CsCl-type TiCo / DFT (PBEsol) / average DOS within approximately ±0.4 eV of the Fermi level 1.162 states/eV per atom / spin polarisation near the Fermi level 10.09 % / maximum site-projected spin moment 0.769 μ_B
Y6Rh2AlIn5Ge4 in Amm2, no. 38 / DFT (r2SCAN) / average DOS within approximately ±0.4 eV of the Fermi level 0.322 states/eV per atom / energy of mixing ΔE_mix (reference states: Y3RhAl3Ge2 and Y3RhIn3Ge2, both in space group P-62m) 1.497 meV/atom
Sc2Zn3In3 in Pmmm, no. 47 / vdW-DF3-opt1 / average DOS within approximately ±0.4 eV of the Fermi level 0.498 states/eV per atom
ZrTi7N8 in Cmmm, no. 65, O-for-N substitution (site 1 of 3), substituted fraction x = 1/16 / hybrid DFT (HSE06) / average DOS within approximately ±0.4 eV of the Fermi level 0.329 states/eV per atom
LaYGa2 in I4/mmm, no. 139 / DFT (PBEsol) / average DOS within approximately ±0.4 eV of the Fermi level 0.543 states/eV per atom
Sc4Ir7Ge6 in Im-3m, no. 229 / DFT (PBEsol) / average DOS within approximately ±0.4 eV of the Fermi level 0.408 states/eV per atom
La2ZrRh4Sb3 in P-4m2, no. 115, neutral Zr-on-Rh antisite (site 3 of 3), 30-atom host supercell / r2SCAN+SOC / average DOS within approximately ±0.4 eV of the Fermi level 0.734 states/eV per atom
Ag3BiSe4 in I-42m, no. 121, Mg-for-Ag substitution (site 1 of 2), substituted fraction x = 1/12 / HSE12s / average DOS within approximately ±0.4 eV of the Fermi level 0.202 states/eV per atom
Fe3Co2Ni3 in P3m1, no. 156, Mn-for-Fe substitution (site 1 of 3), 16.7% Mn substitution / SOGGA / average DOS within approximately ±0.4 eV of the Fermi level 1.251 states/eV per atom / spin polarisation near the Fermi level -24.29 % / total spin moment per cell 20.09 μ_B / maximum site-projected spin moment 2.338 μ_B
Au3AgBi2In2 in Pmmm, no. 47 / OFR2 / average DOS within approximately ±0.4 eV of the Fermi level 0.404 states/eV per atom
Y2RuIr3Si4 in P-4m2, no. 115 / r2SCAN+SOC / average DOS within approximately ±0.4 eV of the Fermi level 0.452 states/eV per atom
Y2Co12P7 in P-6, As substituting for P (site 1 of 3), 1 in 14 / DFT (LDA) (remark: doubtful: the cells may differ in a second way, such as a distortion that only some of them made, so their differences needn't come from the stated change) / average DOS within approximately ±0.4 eV of the Fermi level 0.766 states/eV per atom / spin polarisation near the Fermi level -6.58 % / total spin moment per cell 8.185 μ_B / maximum site-projected spin moment 0.614 μ_B
Ba2IrAgC in P4/mmm, no. 123, neutral Ir vacancy, 30-atom host supercell / DFT (LDA) / average DOS within approximately ±0.4 eV of the Fermi level 0.511 states/eV per atom
Sc2TiGa9 in P4/mmm, no. 123, neutral Ga vacancy (site 2 of 4), 24-atom host supercell / hybrid DFT (HSE06) / average DOS within approximately ±0.4 eV of the Fermi level 0.295 states/eV per atom
Cs2RuCl2Br4 in I4/mmm / DFT (PBEsol) / average DOS within approximately ±0.4 eV of the Fermi level 0.465 states/eV per atom / spin polarisation near the Fermi level -86.20 % / maximum site-projected spin moment 1.298 μ_B
HfSc8Ge3N3 in Cm, no. 8, intermediate pair configuration / DFT (PBEsol) / average DOS within approximately ±0.4 eV of the Fermi level 0.663 states/eV per atom
AlB2-type NbB2 in P6/mmm, no. 191 / LAK / average DOS within approximately ±0.4 eV of the Fermi level 0.347 states/eV per atom
1T-TiTe2 in P-3m1, no. 164, Ir-for-Ti substitution, substituted fraction x = 1/9 / DFT (r2SCAN) / average DOS within approximately ±0.4 eV of the Fermi level 0.382 states/eV per atom
HfZr2Ti2N5 in Immm, neutral Ti-on-Zr antisite, 50-atom cell / DFT (PBEsol) / average DOS within approximately ±0.4 eV of the Fermi level 0.401 states/eV per atom
La3Rh2PtSn3 in P31m, no. 157, neutral Pt-on-Rh antisite, 27-atom host supercell / BEEF-vdW / average DOS within approximately ±0.4 eV of the Fermi level 0.504 states/eV per atom
BaMn2PAs in I4mm, no. 107, Ge-for-As substitution, substituted fraction x = 1/5 / DFT (PBEsol) (remark: doubtful: the cells may be in different spin or electronic states, so their differences needn't come from the stated change) / average DOS within approximately ±0.4 eV of the Fermi level 0.690 states/eV per atom
ZrNbW2N4 in P-6m2, no. 187 / DFT (r2SCAN) / average DOS within approximately ±0.4 eV of the Fermi level 0.250 states/eV per atom
rock-salt HgTe in Fm-3m / PBEsol+SOC / average DOS within approximately ±0.4 eV of the Fermi level 0.540 states/eV per atom
V2MoAl in P4_2/mmc, no. 131, W-for-Mo substitution, 12.5% W substitution / optB88-vdW / average DOS within approximately ±0.4 eV of the Fermi level 1.192 states/eV per atom
Ru3Pt in P6_3/mmc, no. 194, Ag-for-Ru substitution, substituted fraction x = 1/18 / r2SCAN+SOC / average DOS within approximately ±0.4 eV of the Fermi level 1.071 states/eV per atom
CrTa2NbC4 in R3m / DFT (r2SCAN) / average DOS within approximately ±0.4 eV of the Fermi level 0.306 states/eV per atom / spin polarisation near the Fermi level 0.17 % / maximum site-projected spin moment 2.237 μ_B
MgSc5Cu3Ni3 in Imm2, no. 44 / HSEsol / average DOS within approximately ±0.4 eV of the Fermi level 0.510 states/eV per atom
Ta3Nb2TiC6 in P-1, neutral C vacancy (next to 3 Nb and 3 Ta), 24-atom cell / DFT (PBEsol) / average DOS within approximately ±0.4 eV of the Fermi level 0.334 states/eV per atom
MgCd5Hg2Te8 in Pm, no. 6, neutral Te vacancy (site 1 of 8), 32-atom host supercell / v2-sregTM / average DOS within approximately ±0.4 eV of the Fermi level 0.154 states/eV per atom
Ti2RuRh in Fm-3m, neutral H interstitial, 32-atom cell / DFT (LDA) / average DOS within approximately ±0.4 eV of the Fermi level 0.909 states/eV per atom
Mg2Mo3O8 in P6_3mc, no. 186, Ag-for-Mo substitution, substituted fraction x = 1/6 / DFT (PBEsol) (remark: doubtful: this method may have relaxed the cell to another structure than the given one) / average DOS within approximately ±0.4 eV of the Fermi level 0.241 states/eV per atom
Ti4NiCu in P4/mmm, no. 123 / DFT (LDA) / average DOS within approximately ±0.4 eV of the Fermi level 0.800 states/eV per atom